First-principles data

Compound, Space group, Method, Result
ScGaO3, R3c, GW (G0W0 from PBE), calculated electronic band gap 5.63 eV
MgCdGe2O6, R3, MACE-MPA-0 (machine-learned potential), formation energy per atom -1.92 eV/atom